Computed values

formula & system & method & remark & result \\
\hline
freestanding HfO$_2$ membrane with (001) faces and 2 cation layers, derived from the polar oIII polymorph (Pca2_1) & polar axis: c, adsorbates: none, face labels: as-cut polarization & PBEsol on r2SCAN+rVV10 geometries & not checked against measurements; the film left that phase as it relaxed, and what it became depends on the search & slab energy in excess of the bulk crystal divided by the total area of both surfaces 1.377 J/m^2; ΔE$_{tot}$ w.r.t. the bulk P21/c phase 1185.6 meV per cation; difference in vacuum energy level, positively poled face minus negatively poled face 0.00 eV \\
slab model of the tetragonal ZrO$_2$ (001) surface (P42/nmc, free-standing, 6 cation layers) & reference cell for hkl: 3.6 × 3.6 × 5.2 Å, adsorbate loading per face: 3 H$_2$O per 26 Å² & PBEsol on r2SCAN+rVV10 geometries & not checked against measurements; the film left that phase as it relaxed, and what it became depends on the search & slab energy in excess of the bulk crystal and free H$_2$O at 0 K, divided by the total area of both surfaces -0.631 J/m^2; energy with respect to the bulk monoclinic (P21/c) phase and isolated H$_2$O at 0 K -91.0 meV per cation \\
freestanding Hf$_{0.5}$Zr$_{0.5}$O$_2$ membrane with (111) faces and 3 cation layers, derived from the polar oIII polymorph (Pca2_1) & polarization along the c axis, alternating Hf/Zr layers, bare surfaces & r2SCAN+rVV10 & not checked against measurements; includes the effect of the field from its faces' net charge & slab energy in excess of the bulk crystal divided by the total area of both surfaces 1.593 J/m^2; ΔE$_{tot}$ w.r.t. the bulk P21/c phase 790.8 meV per cation \\